formula; system; functional; remark; energy of the conduction valley at 0.33 along Γ→Z above the CBM, undoped host [eV]; change on doping of the conduction-band valley energy at 0.33 from Γ to Z relative to E_C [eV]
Si₃Ge (P-4m2) doped with indium to 1.9×10²⁰ cm⁻³ (0.521% of the silicon sites); ordered alloy, periodic neutral dopants, site beside 2 Si and 2 Ge, undoped r2SCAN lattice, site symmetry mm2, no SOC; TASK on r2SCAN geometries; "not checked against measurements; another form is close in energy, and other methods may prefer it"; 0.254; 0.002
Si₃Ge (P-4m2) doped with gallium to 1.9×10²⁰ cm⁻³ (0.521% of the silicon sites); ordered alloy, periodic neutral dopants, site beside 2 Si and 2 Ge, undoped r2SCAN lattice, site symmetry mm2, no SOC; TASK on r2SCAN geometries; "not checked against measurements; another form is close in energy, and other methods may prefer it"; 0.254; 0.000